Simulation summary

formula	case	functional	remark	isotropic ⁷⁵As hyperfine coupling a [MHz]	axial ⁷⁵As hyperfine coupling b (A∥ = a + 2b) [MHz]
zinc-blende GaAs	(H_i + V_Ga) complex, charge 0, spin 1, about Cs symmetry, nucleus: As with 3 Ga at 2.44 to 2.46 Å, with the most spin, mean of 2 alike	PBEsol on HSE06 geometries	the ground state is unsure; not a gapped ground state in this method; the isotropic part lacks core polarization; in a test radical the isotropic part was over 25% off the all-electron value	102	44.1